Simulation summary

Task: estimate the r²SCAN result for the point defect Y_Mg⁰ in ZnCuPtY3Mg3 (space group P3, No. 143) (27-site supercell, all Δμ = 0 relative to the elemental phases).
Answer: formation enthalpy 0.50 eV